Simulation summary

When orthorhombic SrPbTi$_2$O$_6$ in Pmm2, #25 (at 12 gigapascals) is calculated with PET-MAD-S 1.6 (machine-learned potential), the V/N is 11.4 Å3/atom.